Calculated properties

gas-phase dissociation Ru(C4H6)(CO)3 → Ru(CO)3 + 1,3-C4H6, ligand: butadiene by ωB97M-V//ωB97X-D3(BJ) (remark: not checked against measurements) => bond dissociation energy at 0 K 2.77 eV
Cu substituting for Al at the metastable form of the coincidence interface of Al-terminated θ-CuAl2(001) with N-terminated WC-type TaN(0001), one antisite atom per 1.08 nm², matched at 3:15 surface cells, rotated by 15°, TaN strained by 0.1% and -3.7% by RPBE (remark: the same calculation in r2SCAN missed its lab check; an idealized interface, with no sites tried inside the TaN; the clean interface may be only metastable; a lower structure may exist; the fracture surfaces are metastable; a lower, rearranged form isn't counted; the conductor would break within itself first) => per-antisite change in the ideal work of separation (Rice–Wang), CuAl2 fracture surface, negative if embrittling 0.07 eV
electron-attachment-induced fragmentation of vapor-phase OsF4 into OsF3⁻ and neutral F by ωB97M-V//ωB97X-D3(BJ) (remark: not checked against measurements; a ground state's spin is unsure) => thermochemical threshold Eth(0 K) 1.57 eV
gas-phase dissociative electron attachment e⁻ + SnH2(tBu) → SnH2 + tBu⁻ by CCSD(T)//ωB97X-D3(BJ) (remark: not checked against measurements) => thermochemical threshold Eth(0 K) 1.41 eV
amorphous In-Zn mixed oxide with a molar In-to-Zn ratio of 1:3, Zn atom (neighbours O at 1.94, 1.96 and 1.97 Å; H at 1.74 Å; nearest metal Zn at 3.03 Å; 1.74 Å from the defect) at an O vacancy holding one H (charge +1; as H on metal; the missing O was bonded to 1 In and 3 Zn; nearest metals Zn at 1.9 Å, In at 2.1 Å, Zn at 2.3 Å, Zn at 2.8 Å and Zn at 3.2 Å) by LAK on r²SCAN geometries (remark: such values missed their lab check; a learned potential made the glass) => ⁶⁷Zn NMR quadrupolar coupling parameter C_Q 23.1 MHz, ηQ 0.50
gas-phase ligand exchange Ru(C2H5)Cp(CO)2 + AlCl3 → Ru(C2H5)Cl(CO)2 + AlCpCl2 by ωB97M-V//ωB97X-D3(BJ) => transmission coefficient κ (Eckart tunneling, highest TS, 100 °C) 1, transmission coefficient κ (Eckart tunneling, highest TS, 200 °C) 1, transmission coefficient κ (Eckart tunneling, highest TS, 300 °C) 1, transmission coefficient κ (Eckart tunneling, highest TS, 400 °C) 1
baddeleyite (zirconia), C at an interstitial site (C_i), charge +2, atom: C with 2 O at 1.31 to 1.33 Å and 2 Zr at 2.37 to 2.64 Å, part of the defect by PBEsol ΔSCF on r²SCAN geometries (remark: such values missed their lab check; less sure, as charge may have moved towards the hole) => C 1s BE shift referenced to the C_i defect with charge +4 -3.35 eV
tetragonal KCu4S3 in P4/mmm, tetragonal, DFT-r2SCAN optimised crystal structure by PBEsol + Boltzmann transport with a constant relaxation time (remark: the same calculation in r2SCAN missed its lab check on Hall coefficients for a constant mean free path; so anisotropic that a polycrystal's value can lie far from the mean) => ordinary RH at 295 K (H ∥ a, low-field limit, negative if electron-like) 10.5 ×10⁻¹⁰ m³/C, ordinary Hall resistivity per unit field ρH/B at 295 K for weak B along c (negative for electron-like conduction) 2.32 ×10⁻¹⁰ m³/C, orientationally averaged weak-field ordinary Hall coefficient at 295 K 7.74 ×10⁻¹⁰ m³/C
orthorhombic HfAl in Cmcm, orthorhombic, Al vacancy (V_Al) by LAK + defect scattering theory (remark: not checked against measurements) => Δρ0,avg/c in the dilute limit 27.4 μΩ cm per at.%
quartz (silica) in P3221, trigonal, substitutional Se on the O site (Se_O), charge +1, spin 1/2, about C1 symmetry, nucleus: O with 2 Si at 1.62 Å, 3.12 Å from the atom with the most spin by DD-PBE0 on HSE06 geometries => isotropic ¹⁷O hyperfine constant A_iso -12.8 MHz, anisotropic ¹⁷O hyperfine coupling constant b (A∥ = a + 2b) -3.30 MHz, ¹⁷O quadrupole coupling constant -5.49 MHz, net spin within the atom's Voronoi cell 0.025 electrons
N_i at the Al3Sc(111)/Ti(0001) CSL interface, Γ = 1/0.87 atoms/nm², 1:4 interface supercell, twisted by 0°, Ti lattice strained -1.6% and -1.6% by DFT-r2SCAN (remark: not checked against measurements; an idealized interface, with no sites tried inside the Ti) => E_seg at the most stable site, relative to a bulk Al3Sc interstitial site (negative = bound) -1.70 eV
SiF adsorbed on the Si/Ti-terminated Ti5Si3(0001) surface by r²SCAN+rVV10//rev-vdW-DF2 (remark: the same calculation in rev-vdW-DF2 missed its lab check; run without spin, with rev-vdW-DF2's change with spin added; the program warned about an electronic state) => formation energy (gas-phase references: HF, SiH4, H2) -1.83 eV
amorphous multicomponent oxide with In, Ga and Zn cations in a mole ratio of 1:2:1, In atom (neighbours O at 2.10, 2.10, 2.11, 2.13 and 2.20 Å; nearest metal Ga at 2.98 Å; 5.59 Å from the defect) at an O vacancy holding one H (charge 0; as H on metal; the missing O was bonded to 1 In, 1 Ga and 1 Zn; nearest metals Ga at 1.8 Å, In at 2.1 Å, Zn at 2.5 Å, Ga at 2.9 Å and Zn at 3.1 Å) by LAK on r²SCAN geometries (remark: a learned potential made the glass; it may ionize in a larger cell; this form is never the stable one in HSE06) => s-orbital spin population in the atom's PAW sphere 0.006 electrons, p component of the local spin magnetization in the PAW sphere 0.004 electrons, l = 2 spin population in the atom's PAW augmentation sphere 0.001 electrons
B-niobium pentoxide, substitutional Mo on the Nb site (Mo_Nb) by DFT-HSE06 => upper limit of the stable charge-state range 1 e
gas-phase dissociative electron attachment e⁻ + HNsBu2 → CH3CHNHCH(CH3)CH2CH3⁻ + C2H5, parent molecule: di-sec-butylamine by B2GP-PLYP-D3(BJ)//ωB97X-D3(BJ) (remark: not checked against measurements) => thermochemical threshold Eth(0 K) 3.64 eV
O2 adsorbate on a bare β-Mo2N(001) slab, undissociated, 0.69 molecules/nm² by r²SCAN+rVV10 (remark: the surface is metastable, as it has a lower form; at best metastable, as a reacted form is lower in r2SCAN+rVV10) => length of the shortest adsorbate-to-surface O-Mo bond 1.97 Å, largest Δr(O–O) upon adsorption 0.271 Å